Calculated properties

Ga3Ir2Sr (Cmcm) | DFT (r2SCAN) | ε′(633 nm): -6.7 | ε_2 at 633 nm: 12
Co2TiV (P4/mmm) | DFT (r2SCAN) | CIE L*: 77 | a* value: -1 | CIELAB yellow-blue coordinate b*: -3 | C*: 3